Simulation summary

crystal  symmetry  case  method  remark  ²⁷Al isotropic hyperfine coupling constant [MHz]  ²⁷Al anisotropic hyperfine constant b (A∥ = a + 2b) [MHz]
α-alumina  -  point defect Ru_Al, charge 0, spin 1/2, about C3 symmetry, nucleus: Al with 6 O at 1.85 to 1.99 Å, 3.54 Å from the atom with the most spin, mean of 3 alike  PBEsol on HSE06 geometries  the isotropic part lacks core polarization  3.69  0.74
aluminum nitride  -  C_N–Ca_Al, charge +1, spin 1/2, about Cs symmetry, nucleus: Al with 4 N at 1.85 to 1.91 Å, 1.91 Å from the atom with the most spin, mean of 2 alike  PBEsol on HSE06 geometries  this charge is never the stable one; the isotropic part lacks core polarization  -19.0  0.51
HfO2  Pca21  Al on Hf's site next to Y on Hf's site, charge -1, spin 1/2, about C1 symmetry, nucleus: Al with 6 O at 1.90 to 2.04 Å, part of the defect, 1.9 Å from the atom with the most spin  DD-PBE0 on HSE06 geometries  this charge is never the stable one; the electron may be partly the host's own; the isotropic part lacks core polarization  -29.4  0.91